First-principles data

Calculations on Pt substituting for Ir (PtIr) (13-fold site) in Ti5MnIr6 (Immm, orthorhombic) (1 of 12 replaced) with DFT (PBEsol) yield a substitution energy of -0.10 eV.
With HSE06 hybrid DFT, we obtain for CsInBr3 (P-1, triclinic) a volume of 45.6 Å³/atom.
Calculations on a Zr2NbIn(110) slab (P4/mmm, tetragonal) (slab thickness = 12.4 Å) with optB86b-vdW (remark: doubtful: it includes the strain energy of another functional's geometry) yield a surface energy of 1.82 J/m2.
With WC, we obtain for an α-GaBr2(001) slab (Pnna, orthorhombic) (slab thickness = 15.0 Å) (remark: doubtful: it includes the strain energy of another functional's geometry) a surface energy of 0.07 J/m2.